Calculated properties

| compound | symmetry | case | functional | remark | result |
|---|---|---|---|---|---|
| KGdS<sub>2</sub> | #166 | (11-20) surface, 6.1-Å-thick slab | HISS | doubtful: it includes the strain energy of another functional's geometry | surface energy 0.85 J/m² |
| Au<sub>3</sub>Sb<sub>2</sub> | #164 | (10-11) surface, 9.5-Å-thick slab | PBEsol+D3(BJ) | - | density of states within about 0.2 eV of the Fermi level 0.427 states/eV per atom |
| MnPt<sub>2</sub>Se<sub>6</sub> | - | arsenic substituting for selenium (As<sub>Se</sub>) (next to 1 Mn and 2 Pt) in a sheet, 1 in every 18 substituted | HSE | doubtful: the moment doesn't fit the electron count, so bands are partly filled on this k-mesh | calculated widest gap near the Fermi level 0.383 eV; calculated gap between filled and empty levels 0.000 eV; net spin moment of the cell 8.5 μB; largest spin moment on one atom 3.772 μB |
| Ti<sub>2</sub>VCN<sub>2</sub> | #139 | (001) surface, 12.7-Å-thick slab | DFT-LDA | doubtful: it includes the strain energy of another functional's geometry | surface energy 1.45 J/m² |
| LuCuAs<sub>2</sub> | #129 | (100) surface, 9.5-Å-thick slab | r²SCAN | - | surface energy 1.24 J/m² |
| Ni3C | P6322 | - | HISS | - | calculated band gap 0.00 eV |
| Co<sub>4</sub>NiSi<sub>5</sub> | #83 | neutral nickel-on-silicon antisite defect (Ni<sub>Si</sub>) (8-fold site), 30-atom cell, μ<sub>i</sub> = μ<sub>i</sub>(pure element) | GGA-PBEsol | - | defect formation energy -0.80 eV |
| HfPdNiAl | #186 | neutral nickel-site vacancy (V<sub>Ni</sub>), 32-atom supercell | HSE12s | - | density of states within about 0.4 eV of the Fermi level 0.446 states/eV per atom |